DFT results

At the r2SCAN level, orthorhombic Sn₃Sr₅TeBr₁₄ in Imm2 shows a net spin moment of 0.0 μB per atom.